Within SCAN, a (101)-oriented surface of tetragonal TlS (No. 140) (slab thickness = 7.7 Å) is found to have a VBM depth below vacuum of 5.26 eV.

In-site Tl in Hf2Au2In (No. 136) (1 out of 8) was studied in PET-OMat-S (machine-learned potential), where its energy of substitution equals 0.69 eV.

Within DFT (PBEsol), a (110)-oriented surface of In2SnS (No. 122) (slab thickness = 8.8 Å) is found to have an E_vac − E_CBM of 3.91 eV.

Within r2SCAN meta-GGA, a (001)-oriented surface of YPt4Ge (No. 51) (slab thickness = 13.7 Å) is found to have an average nearest-neighbor distance of 2.588 Å, a slab thickness between the outermost nuclei of 11.66 Å and a minimum interatomic distance of 2.448 Å.

Within r²SCAN+SOC, Nb-site W in NbSi2 (No. 151) (1 out of 9) (remark: doubtful: it includes the strain energy of another functional's geometry) is found to have an energy of substitution of 0.93 eV.

Ga substituting for Al (site 2 of 3) in Pt2NiAl3 (R3m) (16.7% Ga) was studied in HSE06 hybrid DFT, where its density of states within about 0.4 eV of the Fermi energy equals 0.347 states/eV per atom.

Within r2SCAN meta-GGA, Mg-site Ca in BaMgCuAs2 (No. 119) (1 out of 5) is found to have a density of states within about 0.4 eV of the Fermi energy of 0.465 states/eV per atom.

The neutral Sb self-interstitial in paraelectric SbSI (No. 62) (24-atom supercell, referenced to the pure elements) was studied in DFT-LDA (remark: doubtful: it includes the strain energy of another functional's geometry), where its formation energy equals 2.05 eV.